Simulation summary

We ran r2SCAN+rVV10 on ZrO2 in the polar orthorhombic Pca2_1 phase ((111) film, equibiaxial strain +2% (tensile positive)) and found that its mean net Bader charge of Zr is 2.69 e and its mean net Bader charge of O is -1.35 e.